First-principles data

Task: estimate the RPBE on r2SCAN geometries result for ruthenium interstitial in amorphous Ru<sub>72</sub>B<sub>28</sub> (initially placed in the largest voids and relaxed, averaged over sites) (remark: the same calculation in r2SCAN missed its lab check; a learned potential made the glass; other atoms move most in some hops; a lower path may be missing; single hops understate the barrier to diffusion).
Answer: migration barrier of the lowest-energy single hop, relative to its starting site 1.71 eV

Q: What does r2SCAN give for an extra W atom in amorphous Ta75Si25 (relaxed from the largest voids, mean over sites) (remark: this method missed its lab check; a learned potential made the glass; single hops understate the barrier to diffusion)?
A: The migration barrier of the lowest-energy single hop, relative to its starting site is 1.44 eV and the solution energy at the saddle point of the lowest-barrier hop, relative to bulk W is 2.94 eV.

Task: estimate the RPBE on r2SCAN geometries result for titanium interstitial in amorphous W<sub>2</sub>N (initially placed in the largest voids and relaxed, averaged over sites) (remark: the same calculation in r2SCAN missed its lab check; a learned potential made the glass; other atoms move most in some hops; the glass settled further at some sites; a lower path may be missing; single hops understate the barrier to diffusion).
Answer: migration barrier of the lowest-energy single hop, relative to its starting site 1.78 eV and solution energy at the saddle point of the lowest-barrier hop, relative to bulk Ti 0.30 eV

Q: What does PBEsol on r2SCAN geometries give for tungsten interstitial in amorphous Ti<sub>47</sub>N<sub>33</sub>O<sub>20</sub> (initially placed in the largest voids and relaxed, averaged over sites) (remark: the same calculation in r2SCAN missed its lab check; a learned potential made the glass; single hops understate the barrier to diffusion)?
A: The migration barrier of the lowest-energy single hop, relative to its starting site is 1.55 eV and the solution energy at the saddle point of the lowest-barrier hop, relative to bulk W is 3.45 eV.

Q: What does RPBE on r2SCAN geometries give for sodium interstitial in amorphous Ta<sub>75</sub>Si<sub>25</sub> (initially placed in the largest voids and relaxed, averaged over sites) (remark: the same calculation in r2SCAN missed its lab check; a learned potential made the glass; single hops understate the barrier to diffusion)?
A: The migration barrier of the lowest-energy single hop, relative to its starting site is 1.02 eV and the solution energy at the saddle point of the lowest-barrier hop, relative to bulk Na is 5.13 eV.

Task: estimate the r2SCAN result for ruthenium interstitial in amorphous Ta<sub>39</sub>Al<sub>14</sub>N<sub>47</sub> (initially placed in the largest voids and relaxed, averaged over sites) (remark: this method missed its lab check; a learned potential made the glass; single hops understate the barrier to diffusion).
Answer: migration barrier of the lowest-energy single hop, relative to its starting site 1.20 eV and solution energy at the saddle point of the lowest-barrier hop, relative to bulk Ru 2.79 eV

Q: What does r2SCAN give for titanium interstitial in amorphous Ti<sub>42</sub>C<sub>17</sub>N<sub>41</sub> (initially placed in the largest voids and relaxed, averaged over sites) (remark: this method missed its lab check; a learned potential made the glass; single hops understate the barrier to diffusion)?
A: The migration barrier of the lowest-energy single hop, relative to its starting site is 1.40 eV and the solution energy at the saddle point of the lowest-barrier hop, relative to bulk Ti is -0.63 eV.

Task: estimate the RPBE on r2SCAN geometries result for platinum interstitial in amorphous Ti<sub>37</sub>Al<sub>27</sub>C<sub>36</sub> (initially placed in the largest voids and relaxed, averaged over sites) (remark: the same calculation in r2SCAN missed its lab check; a learned potential made the glass; single hops understate the barrier to diffusion).
Answer: migration barrier of the lowest-energy single hop, relative to its starting site 0.66 eV and solution energy at the saddle point of the lowest-barrier hop, relative to bulk Pt -0.73 eV

Task: estimate the RPBE on r2SCAN geometries result for an extra W atom in amorphous Ni50Ta50 (relaxed from the largest voids, mean over sites) (remark: the same calculation in r2SCAN missed its lab check; a learned potential made the glass; single hops understate the barrier to diffusion).
Answer: migration barrier of the lowest-energy single hop, relative to its starting site 1.35 eV

Task: estimate the r2SCAN result for an V atom inserted into amorphous Ti<sub>37</sub>Al<sub>27</sub>C<sub>36</sub> (initially placed in the largest voids and relaxed, averaged over sites) (remark: this method missed its lab check; a learned potential made the glass; the glass settled further at some sites; single hops understate the barrier to diffusion).
Answer: migration barrier of the lowest-energy single hop, relative to its starting site 0.95 eV and solution energy at the saddle point of the lowest-barrier hop, relative to bulk V 1.23 eV

Task: estimate the RPBE on r2SCAN geometries result for sodium interstitial in amorphous W<sub>2</sub>N (initially placed in the largest voids and relaxed, averaged over sites) (remark: the same calculation in r2SCAN missed its lab check; a learned potential made the glass; other atoms move most in some hops; single hops understate the barrier to diffusion).
Answer: migration barrier of the lowest-energy single hop, relative to its starting site 1.58 eV and solution energy at the saddle point of the lowest-barrier hop, relative to bulk Na 2.67 eV

Task: estimate the PBEsol on r2SCAN geometries result for an extra Ga atom in amorphous TaN (relaxed from the largest voids, mean over sites) (remark: the same calculation in r2SCAN missed its lab check; a learned potential made the glass; the glass settled further at some sites; single hops understate the barrier to diffusion).
Answer: migration barrier of the lowest-energy single hop, relative to its starting site 1.70 eV and solution energy at the saddle point of the lowest-barrier hop, relative to bulk Ga 2.67 eV

Q: What does PBEsol on r2SCAN geometries give for an extra Cu atom in amorphous WSi2 (relaxed from the largest voids, mean over sites) (remark: the same calculation in r2SCAN missed its lab check; a learned potential made the glass; other atoms move most in some hops; some hops don't start from their lowest state; single hops understate the barrier to diffusion)?
A: The migration barrier of the lowest-energy single hop, relative to its starting site is 0.72 eV and the solution energy at the saddle point of the lowest-barrier hop, relative to bulk Cu is 0.62 eV.

Q: What does PBEsol on r2SCAN geometries give for rhodium interstitial in amorphous Ta<sub>36</sub>Si<sub>14</sub>N<sub>50</sub> (initially placed in the largest voids and relaxed, averaged over sites) (remark: the same calculation in r2SCAN missed its lab check; a learned potential made the glass; the glass settled further at some sites; single hops understate the barrier to diffusion)?
A: The migration barrier of the lowest-energy single hop, relative to its starting site is 1.30 eV and the solution energy at the saddle point of the lowest-barrier hop, relative to bulk Rh is 1.01 eV.

Q: What does PBEsol on r2SCAN geometries give for lithium interstitial in amorphous Ru<sub>50</sub>Ta<sub>50</sub> (initially placed in the largest voids and relaxed, averaged over sites) (remark: the same calculation in r2SCAN missed its lab check; a learned potential made the glass; some hops end in hardly any well; single hops understate the barrier to diffusion)?
A: The migration barrier of the lowest-energy single hop, relative to its starting site is 0.88 eV.

Q: What does RPBE on r2SCAN geometries give for an extra Re atom in amorphous Ti37Al27C36 (relaxed from the largest voids, mean over sites) (remark: the same calculation in r2SCAN missed its lab check; a learned potential made the glass; single hops understate the barrier to diffusion)?
A: The migration barrier of the lowest-energy single hop, relative to its starting site is 1.21 eV and the solution energy at the saddle point of the lowest-barrier hop, relative to bulk Re is 1.31 eV.

Q: What does RPBE on r2SCAN geometries give for an extra Ta atom in amorphous Ta2N (relaxed from the largest voids, mean over sites) (remark: the same calculation in r2SCAN missed its lab check; a learned potential made the glass; other atoms move most in some hops; the glass settled further at some sites; some hops don't start from their lowest state; single hops understate the barrier to diffusion)?
A: The migration barrier of the lowest-energy single hop, relative to its starting site is 1.74 eV and the solution energy at the saddle point of the lowest-barrier hop, relative to bulk Ta is 1.96 eV.

Task: estimate the RPBE on r2SCAN geometries result for an extra Rh atom in amorphous Ru37Ta37N26 (relaxed from the largest voids, mean over sites) (remark: the same calculation in r2SCAN missed its lab check; a learned potential made the glass; some hops end in hardly any well; single hops understate the barrier to diffusion).
Answer: migration barrier of the lowest-energy single hop, relative to its starting site 1.32 eV and solution energy at the saddle point of the lowest-barrier hop, relative to bulk Rh 2.02 eV

Task: estimate the r2SCAN result for boron interstitial in amorphous Ta<sub>36</sub>Si<sub>14</sub>N<sub>50</sub> (initially placed in the largest voids and relaxed, averaged over sites) (remark: this method missed its lab check; a learned potential made the glass; the glass settled further at some sites; single hops understate the barrier to diffusion).
Answer: migration barrier of the lowest-energy single hop, relative to its starting site 1.40 eV and solution energy at the saddle point of the lowest-barrier hop, relative to bulk B 1.37 eV

Q: What does RPBE on r2SCAN geometries give for rhenium interstitial in amorphous WN (initially placed in the largest voids and relaxed, averaged over sites) (remark: the same calculation in r2SCAN missed its lab check; a learned potential made the glass; the glass settled further at some sites; some hops don't start from their lowest state; single hops understate the barrier to diffusion)?
A: The migration barrier of the lowest-energy single hop, relative to its starting site is 1.71 eV and the solution energy at the saddle point of the lowest-barrier hop, relative to bulk Re is 2.80 eV.

Task: estimate the RPBE on r2SCAN geometries result for an extra La atom in amorphous Ti37Al27C36 (relaxed from the largest voids, mean over sites) (remark: the same calculation in r2SCAN missed its lab check; a learned potential made the glass; single hops understate the barrier to diffusion).
Answer: migration barrier of the lowest-energy single hop, relative to its starting site 1.68 eV and solution energy at the saddle point of the lowest-barrier hop, relative to bulk La 2.07 eV

Task: estimate the PBEsol on r2SCAN geometries result for molybdenum interstitial in amorphous Ru<sub>50</sub>Ta<sub>50</sub> (initially placed in the largest voids and relaxed, averaged over sites) (remark: the same calculation in r2SCAN missed its lab check; a learned potential made the glass; single hops understate the barrier to diffusion).
Answer: migration barrier of the lowest-energy single hop, relative to its starting site 1.62 eV

Q: What does r2SCAN give for silver interstitial in amorphous TaC (initially placed in the largest voids and relaxed, averaged over sites) (remark: this method missed its lab check; a learned potential made the glass; other atoms move most in some hops; the glass settled further at some sites; some hops don't start from their lowest state; single hops understate the barrier to diffusion)?
A: The migration barrier of the lowest-energy single hop, relative to its starting site is 1.63 eV and the solution energy at the saddle point of the lowest-barrier hop, relative to bulk Ag is 2.67 eV.

Q: What does r2SCAN give for sodium interstitial in amorphous Ta<sub>36</sub>Si<sub>14</sub>N<sub>50</sub> (initially placed in the largest voids and relaxed, averaged over sites) (remark: this method missed its lab check; a learned potential made the glass; the glass settled further at some sites; other atoms move most in some hops; single hops understate the barrier to diffusion)?
A: The migration barrier of the lowest-energy single hop, relative to its starting site is 2.40 eV and the solution energy at the saddle point of the lowest-barrier hop, relative to bulk Na is 2.21 eV.

Q: What does RPBE on r2SCAN geometries give for titanium interstitial in amorphous TaN (initially placed in the largest voids and relaxed, averaged over sites) (remark: the same calculation in r2SCAN missed its lab check; a learned potential made the glass; single hops understate the barrier to diffusion)?
A: The migration barrier of the lowest-energy single hop, relative to its starting site is 1.50 eV and the solution energy at the saddle point of the lowest-barrier hop, relative to bulk Ti is 0.74 eV.

Task: estimate the PBEsol on r2SCAN geometries result for indium interstitial in amorphous Ta<sub>4</sub>N<sub>5</sub> (initially placed in the largest voids and relaxed, averaged over sites) (remark: the same calculation in r2SCAN missed its lab check; a learned potential made the glass; other atoms move most in some hops; the glass settled further at some sites; single hops understate the barrier to diffusion).
Answer: migration barrier of the lowest-energy single hop, relative to its starting site 1.54 eV and solution energy at the saddle point of the lowest-barrier hop, relative to bulk In 3.00 eV

Task: estimate the r2SCAN result for molybdenum interstitial in amorphous Ta<sub>50</sub>Si<sub>20</sub>N<sub>30</sub> (initially placed in the largest voids and relaxed, averaged over sites) (remark: this method missed its lab check; a learned potential made the glass; the glass settled further at some sites; a lower path may be missing; single hops understate the barrier to diffusion).
Answer: migration barrier of the lowest-energy single hop, relative to its starting site 1.96 eV and solution energy at the saddle point of the lowest-barrier hop, relative to bulk Mo 2.13 eV

Q: What does RPBE on r2SCAN geometries give for titanium interstitial in amorphous W<sub>4</sub>N (initially placed in the largest voids and relaxed, averaged over sites) (remark: the same calculation in r2SCAN missed its lab check; a learned potential made the glass; other atoms move most in some hops; some hops don't start from their lowest state; some hops end in hardly any well; the glass settled further at some sites; single hops understate the barrier to diffusion)?
A: The migration barrier of the lowest-energy single hop, relative to its starting site is 1.74 eV and the solution energy at the saddle point of the lowest-barrier hop, relative to bulk Ti is 1.59 eV.

Q: What does PBEsol on r2SCAN geometries give for an extra Cu atom in amorphous Zr41Si11N48 (relaxed from the largest voids, mean over sites) (remark: the same calculation in r2SCAN missed its lab check; a learned potential made the glass; other atoms move most in some hops; single hops understate the barrier to diffusion)?
A: The migration barrier of the lowest-energy single hop, relative to its starting site is 0.59 eV and the solution energy at the saddle point of the lowest-barrier hop, relative to bulk Cu is 1.03 eV.

Task: estimate the r2SCAN result for magnesium interstitial in amorphous Cu<sub>50</sub>Ta<sub>50</sub> (initially placed in the largest voids and relaxed, averaged over sites) (remark: this method missed its lab check; a learned potential made the glass; single hops understate the barrier to diffusion).
Answer: migration barrier of the lowest-energy single hop, relative to its starting site 1.40 eV

Q: What does r2SCAN give for boron interstitial in amorphous Ta<sub>2</sub>N (initially placed in the largest voids and relaxed, averaged over sites) (remark: this method missed its lab check; a learned potential made the glass; some hops end in hardly any well; the glass settled further at some sites; single hops understate the barrier to diffusion)?
A: The migration barrier of the lowest-energy single hop, relative to its starting site is 1.26 eV and the solution energy at the saddle point of the lowest-barrier hop, relative to bulk B is 0.72 eV.

Task: estimate the r2SCAN result for an extra Ag atom in amorphous NbN (relaxed from the largest voids, mean over sites) (remark: this method missed its lab check; a learned potential made the glass; the glass settled further at some sites; other atoms move most in some hops; some hops don't start from their lowest state; single hops understate the barrier to diffusion).
Answer: migration barrier of the lowest-energy single hop, relative to its starting site 2.09 eV and solution energy at the saddle point of the lowest-barrier hop, relative to bulk Ag 3.64 eV